hydroxylated wurtzite ZnO(0001), with 5.6 bridging OH per nm², surface O atom (bonded to H and Zn, and to Sn of the adsorbate; donating an H bond to O; 0.6 Å above the adsorbate-free surface's top heavy atom) beside the adsorbed product of the step O-H* + SnBr4 → O-SnBr3* + HBr, coverage 0.92 per nm² / r2SCAN ΔSCF on r2SCAN+rVV10 geometries (remark: its lab check passed, but had no case like this; the slab has an unscreened polarization field; the product may have lower forms) / final-state (screening) part of the O 1s shift (relative to the substrate's own line): 0.60 eV